Computed values

## ScAl7N8 in Cm, Li on Sc's site, an ordered alloy
r2SCAN with HSE06 band edges results
remark: a further charge may be stable
lowest stable charge state: -2 e

## ordered Mg0.5Zn0.5Se in #115, Sb on the Se site, ordered alloy
r2SCAN+rVV10 with HSE06 band edges results
remark: a further charge may be stable; this method missed its lab check
lowest stable charge state: -1 e

## 2H-MoS2 in P63/mmc, Ni on Mo's site
DD-RSH-CAM results
remark: a charge may not be stable; a lower state may be missing; a further charge may be stable; this method missed its lab check
lowest stable charge state: -2 e

## Al7BN8 in #8, Mo interstitial, ordered alloy
hybrid DFT (HSE06) results
remark: a lower state may be missing; a charge may not be stable; the carriers may be the host's own; this method missed its lab check
lowest stable charge state: -3 e